Relaxed structures from a DFT study of a regular Al-Sn bond near the interface of amorphous Al2O3 on SnO(001)

They can include metastable forms and reference structures, such as a clean host or a free molecule. Learned potentials proposed many of the starting structures, and made any amorphous part.

A reaction's end (Al50H3NO123Sn48), relaxed in HSE06+D3(BJ):
225
Lattice="10.7281 0 0 0 10.7281 0 0 0 28.4067" pbc="T T T"
Sn 7.064 1.885 1.72
Sn 1.721 1.989 1.741
Sn 4.493 4.562 1.705
Sn 9.893 4.667 1.684
Sn 7.102 7.294 1.694
Sn 9.661 10.059 1.701
Sn 1.779 7.41 1.852
Sn 4.271 9.941 1.899
O 8.512 3.289 2.747
O 0.277 0.703 2.842
O 3.177 5.988 2.802
O 8.548 5.973 2.837
O 0.306 8.759 2.843
O 5.632 0.509 2.892
O 5.826 3.19 2.943
O 3.151 3.299 2.934
O 5.863 5.874 2.86
O 0.517 6.084 2.901
O 5.664 8.552 2.861
O 8.358 8.662 2.893
O 2.942 0.62 2.979
O 8.303 0.626 2.995
O 0.455 3.387 2.955
O 2.986 8.648 3.151
Sn 9.745 2.005 4.015
Sn 7.201 4.582 3.978
Sn 1.818 4.665 4.036
Sn 9.768 7.35 4
Sn 4.406 1.93 4.074
Sn 4.461 7.213 4.061
Sn 7.023 9.952 4.051
Sn 1.575 10.066 4.091
Sn 7.103 1.835 6.51
Sn 1.742 1.894 6.505
Sn 4.501 4.519 6.508
Sn 9.857 4.573 6.494
Sn 7.094 7.202 6.506
Sn 1.727 7.259 6.504
Sn 4.335 9.882 6.512
Sn 9.69 9.931 6.509
O 5.689 0.466 7.614
O 0.328 0.566 7.596
O 3.158 3.201 7.642
O 8.524 3.196 7.587
O 3.14 5.884 7.578
O 8.503 5.879 7.625
O 5.674 8.513 7.621
O 0.305 8.611 7.624
O 3.003 0.522 7.666
O 8.368 0.518 7.724
O 0.469 3.248 7.678
O 5.84 3.153 7.696
O 5.829 5.837 7.691
O 0.463 5.931 7.681
O 2.998 8.568 7.719
O 8.359 8.559 7.671
Sn 4.425 1.826 8.787
Sn 9.789 1.878 8.771
Sn 7.186 4.511 8.783
Sn 1.815 4.564 8.771
Sn 4.407 7.191 8.781
Sn 9.771 7.237 8.785
Sn 1.651 9.928 8.779
Sn 7.014 9.871 8.795
Sn 1.785 1.778 11.203
Sn 4.568 4.438 11.219
Sn 9.878 4.427 11.222
Sn 1.76 7.163 11.183
Sn 7.127 1.727 11.291
Sn 7.006 7.128 11.337
Sn 4.328 9.794 11.299
Sn 9.666 9.883 11.26
O 3.124 5.766 12.178
O 0.327 0.483 12.279
O 3.245 3.097 12.308
O 8.59 3.082 12.342
O 5.698 0.389 12.407
O 3.012 0.453 12.442
O 0.547 3.154 12.388
O 8.522 5.778 12.377
O 0.473 5.851 12.403
O 0.219 8.515 12.355
O 2.905 8.512 12.405
O 8.366 0.39 12.529
O 5.9 3.063 12.464
O 5.82 5.734 12.523
O 5.628 8.446 12.492
O 8.31 8.415 12.551
Sn 9.781 7.123 13.349
Sn 1.916 4.45 13.437
Sn 1.637 9.859 13.542
Sn 4.436 1.768 13.574
Sn 9.855 1.802 13.563
Sn 7.21 4.392 13.598
Sn 4.348 7.059 13.636
Sn 6.982 9.812 13.636
O 10.507 4.606 15.66
N 6.258 6.73 15.713
Al 10.436 6.561 15.884
H 7.248 6.798 15.913
O 1.538 6.301 16.063
H 5.938 5.887 16.194
H 5.803 7.512 16.167
Al 1.405 4.577 16.533
O 3.152 8.821 16.455
O 0.14 8.243 16.668
O 2.623 3.519 17.017
O 8.991 6.109 16.966
Al 1.914 7.76 16.951
Al 9.59 4.437 17.154
O 8.927 0.097 17.335
O 0.595 1.666 17.345
O 8.689 3.029 17.636
Al 3.906 9.831 17.612
O 5.915 4.161 17.686
Al 9.915 9.34 17.651
Al 2.222 2.053 17.824
O 3.418 0.745 17.909
Al 9.737 1.568 17.92
O 8.356 8.588 17.98
O 5.701 9.452 17.997
O 0.348 4.763 18.08
Al 7.38 10.272 18.208
Al 7.014 3.045 18.411
Al 8.418 6.908 18.436
O 4.445 6.74 18.526
O 6.749 1.299 18.726
O 1.786 7.156 18.659
O 6.826 6.709 19.003
Al 5.589 7.969 19.027
Al 5.804 5.217 19.079
O 3.11 9.368 19.133
O 0.022 9.475 19.221
Al 0.555 5.972 19.388
O 9.631 1.272 19.636
O 9.514 6.227 19.619
O 2.253 2.004 19.688
Al 3.284 6.22 19.711
Al 3.055 0.333 19.835
O 7.108 4.125 19.85
Al 1.63 8.629 19.943
O 7.715 10.167 19.987
O 1.943 5.073 20.21
Al 6.462 0.83 20.493
O 4.605 5.196 20.452
Al 9.581 10.13 20.466
O 4.599 0.646 20.667
O 5.714 8.467 20.74
Al 2.137 3.363 20.819
O 0.594 7.332 20.786
O 3.038 7.411 21.049
Al 10.026 2.063 21.108
O 1.927 10.051 21.095
O 8.974 8.515 21.315
Al 9.453 6.729 21.386
O 6.282 2.338 21.456
O 0.609 3.114 21.594
Al 7.282 3.924 21.614
Al 7.267 9.059 21.554
O 3.598 3.219 21.815
O 8.886 3.193 21.839
O 10.101 0.44 21.856
O 7.908 5.849 21.925
Al 4.493 7.974 21.936
Al 4.656 1.846 21.985
O 6.888 0 22.119
Al 1.526 6.479 22.082
Al 4.375 4.892 22.239
O 10.621 5.639 22.356
O 5.025 6.54 22.74
Al 2.125 9.529 22.75
Al 10.146 3.956 22.926
O 2.667 5.338 22.908
O 6.042 4.369 23.025
O 3.883 9.264 22.979
O 6.942 8.284 23.108
Al 6.763 6.396 23.153
O 1.526 7.894 23.232
Al 10.528 0.614 23.575
Al 7.4 0.657 23.631
O 4.417 1.123 23.568
O 1.394 10.657 23.846
O 10.53 2.343 23.914
O 7.313 2.314 24.135
O 8.96 10.726 24.125
O 9.147 4.441 24.338
Al 4.69 10.022 24.371
Al 2.686 4.866 24.634
Al 5.885 3.392 24.688
O 4.021 3.711 24.655
O 6.434 10.44 24.835
O 7.168 6.673 24.855
Al 1.479 7.484 24.936
Al 6.955 8.481 24.909
Al 3.758 1.868 25.103
O 1.1 4.341 25.191
O 5.16 8.448 25.262
Al 8.413 3.033 25.421
O 2.917 6.475 25.412
O 10.7 6.758 25.451
Al 0.516 2.59 25.556
O 3.624 10.658 25.64
O 2.115 1.873 25.699
Al 10.114 5.067 25.693
Al 1.708 0.037 25.807
O 1.459 8.948 25.807
O 10.707 0.618 25.934
O 5.317 2.079 25.896
O 7.009 4.067 25.902
Al 9.104 10.635 25.907
O 8.494 8.897 26.019
Al 4.344 7.247 26.301
Al 6.334 0.781 26.44
O 8.039 1.214 26.431
O 9.882 3.357 26.437
Al 7.089 5.75 26.35
Al 9.621 7.588 26.654
O 8.801 6.012 26.847
O 5.567 6.257 26.987
O 3.44 8.273 27.434
Al 3.897 10.028 27.403
Al 1.62 8.72 27.596
O 5.531 10.549 27.596
O 2.144 10.44 27.684
O 10.7 8.189 27.867

A reaction's end (Al50H3NO123Sn48), relaxed in HSE06+D3(BJ):
225
Lattice="10.7281 0 0 0 10.7281 0 0 0 28.4067" pbc="T T T"
Sn 1.807 2.114 1.648
Sn 7.132 2.07 1.574
Sn 4.571 4.71 1.577
Sn 10.03 4.859 1.565
Sn 7.221 7.496 1.557
Sn 9.79 10.213 1.587
Sn 4.341 10.073 1.847
Sn 1.889 7.538 1.862
O 8.599 3.493 2.572
O 5.981 6.045 2.684
O 3.295 6.117 2.744
O 8.669 6.181 2.692
O 5.704 0.676 2.77
O 8.381 0.829 2.829
O 0.359 0.854 2.774
O 3.23 3.424 2.824
O 5.914 3.361 2.834
O 0.546 3.53 2.85
O 5.788 8.723 2.773
O 0.419 8.921 2.788
O 8.476 8.862 2.781
O 3.017 0.758 2.909
O 0.628 6.222 2.885
O 3.098 8.762 3.137
Sn 7.309 4.768 3.815
Sn 9.809 2.19 3.876
Sn 9.856 7.526 3.909
Sn 7.136 10.149 3.919
Sn 4.501 2.093 3.963
Sn 1.921 4.776 3.96
Sn 4.617 7.347 3.966
Sn 1.665 10.228 4.029
Sn 1.816 2.09 6.337
Sn 7.177 2.061 6.326
Sn 4.615 4.703 6.332
Sn 9.981 4.792 6.317
Sn 1.938 7.448 6.336
Sn 7.301 7.429 6.317
Sn 4.497 10.074 6.333
Sn 9.852 10.155 6.333
O 3.11 0.704 7.448
O 8.582 3.441 7.387
O 6.013 6.04 7.438
O 5.904 8.729 7.431
O 0.531 8.822 7.411
O 5.791 0.676 7.461
O 0.429 0.776 7.477
O 8.469 0.756 7.499
O 3.218 3.383 7.459
O 0.532 3.456 7.517
O 0.648 6.135 7.481
O 3.33 6.065 7.456
O 8.689 6.121 7.481
O 8.583 8.794 7.513
O 5.901 3.36 7.553
O 3.228 8.742 7.565
Sn 4.501 2.021 8.606
Sn 9.861 2.108 8.591
Sn 7.305 4.738 8.587
Sn 1.937 4.759 8.602
Sn 4.638 7.386 8.593
Sn 9.989 7.466 8.594
Sn 1.823 10.124 8.597
Sn 7.183 10.099 8.603
Sn 9.904 10.182 10.95
Sn 1.816 2.026 11.003
Sn 7.156 1.999 11.023
Sn 4.647 4.65 11.015
Sn 10.002 4.684 10.961
Sn 2.128 7.402 10.96
Sn 7.352 7.374 11.008
Sn 4.552 10.031 11.052
O 0.666 8.82 11.865
O 3.105 0.645 12.11
O 3.212 3.318 12.109
O 8.559 3.394 12.055
O 6.115 5.977 12.097
O 0.749 6.087 12.059
O 8.841 6.098 12.128
O 5.784 0.626 12.223
O 0.405 0.746 12.154
O 8.442 0.705 12.153
O 0.516 3.412 12.217
O 3.426 6.005 12.175
O 6.046 8.687 12.157
O 5.877 3.305 12.29
O 3.335 8.679 12.305
O 8.78 8.792 12.253
Sn 10.175 7.454 12.972
Sn 9.867 2.071 13.332
Sn 7.291 4.621 13.292
Sn 1.983 4.689 13.292
Sn 1.843 10.063 13.308
Sn 7.24 10.085 13.333
Sn 4.453 1.967 13.358
Sn 4.715 7.332 13.366
H 0.665 7.767 14.198
H 8.196 6.542 14.755
N 9.043 7.102 14.798
H 8.756 8.009 15.156
O 10.356 4.45 15.811
Al 10.231 6.394 16.094
O 1.361 6.125 16.219
O 2.978 8.665 16.564
Al 1.236 4.421 16.7
O 10.727 8.071 16.852
O 2.446 3.306 17.033
Al 1.766 7.59 17.081
O 8.837 5.867 17.207
Al 9.456 4.23 17.322
O 0.449 1.459 17.475
O 8.788 10.625 17.471
Al 3.769 9.647 17.716
O 8.543 2.82 17.756
Al 9.781 9.156 17.832
Al 2.083 1.868 17.913
O 5.71 3.905 17.855
O 3.289 0.569 18.015
Al 9.592 1.371 18.051
O 8.226 8.394 18.15
O 5.57 9.28 18.111
O 0.221 4.555 18.255
Al 7.244 10.081 18.349
Al 6.873 2.852 18.549
O 4.295 6.572 18.634
Al 8.276 6.711 18.62
O 1.65 6.992 18.799
O 6.624 1.107 18.857
O 6.668 6.521 19.122
Al 5.449 7.792 19.128
Al 5.657 5.028 19.183
O 2.995 9.201 19.254
O 10.632 9.323 19.379
Al 0.43 5.806 19.537
O 9.492 1.108 19.772
O 2.145 1.854 19.784
Al 3.161 6.066 19.842
O 9.401 6.071 19.797
Al 2.947 0.177 19.94
O 7.014 3.972 19.96
Al 1.513 8.474 20.075
O 7.603 9.996 20.122
O 1.829 4.919 20.346
Al 6.347 0.666 20.618
O 4.485 5.042 20.58
Al 9.468 9.981 20.616
O 4.486 0.494 20.785
O 5.603 8.305 20.846
Al 2.027 3.203 20.927
O 0.485 7.185 20.936
Al 9.912 1.918 21.225
O 2.929 7.257 21.181
O 1.823 9.905 21.215
Al 9.36 6.59 21.544
O 8.871 8.372 21.47
O 6.178 2.187 21.567
O 0.498 2.965 21.704
Al 7.179 3.78 21.723
Al 7.154 8.905 21.664
O 3.481 3.067 21.936
O 10.008 0.304 21.986
O 8.78 3.046 21.971
Al 4.549 1.702 22.093
O 7.81 5.701 22.058
Al 4.391 7.821 22.053
Al 1.429 6.333 22.22
O 6.781 10.577 22.24
Al 4.264 4.74 22.363
O 10.527 5.493 22.507
O 4.918 6.388 22.867
Al 2.033 9.385 22.867
Al 10.045 3.81 23.05
O 2.564 5.191 23.044
O 5.939 4.218 23.139
O 3.791 9.123 23.088
O 6.827 8.137 23.217
Al 6.656 6.253 23.269
O 1.436 7.754 23.364
Al 7.323 0.525 23.732
Al 10.448 0.485 23.698
O 4.331 0.986 23.679
O 10.45 2.213 24.042
O 1.312 10.522 23.963
O 8.879 10.594 24.239
O 7.228 2.177 24.255
O 9.062 4.298 24.475
Al 4.611 9.892 24.463
Al 5.798 3.255 24.798
O 3.934 3.576 24.775
Al 2.597 4.728 24.768
O 6.356 10.307 24.932
O 7.085 6.537 24.965
Al 6.871 8.348 25.013
Al 1.396 7.346 25.065
Al 3.673 1.732 25.211
O 1.018 4.205 25.346
O 5.081 8.318 25.358
Al 8.327 2.895 25.546
O 2.837 6.338 25.539
O 10.618 6.62 25.585
Al 0.432 2.453 25.687
O 3.547 10.527 25.738
O 2.033 1.739 25.81
Al 10.036 4.927 25.824
O 1.373 8.815 25.926
Al 1.627 10.632 25.912
O 10.627 0.487 26.046
O 5.231 1.944 26.008
O 6.917 3.932 26.02
Al 9.026 10.499 26.018
O 8.41 8.763 26.124
Al 4.272 7.124 26.401
Al 6.266 0.649 26.514
O 7.967 1.087 26.536
Al 7.008 5.618 26.455
O 9.794 3.218 26.574
Al 9.532 7.459 26.773
O 8.711 5.88 26.971
O 5.497 6.144 27.109
O 3.382 8.162 27.521
Al 3.83 9.91 27.484
Al 1.543 8.603 27.713
O 5.489 10.394 27.663
O 2.069 10.325 27.779
O 10.605 8.078 27.983
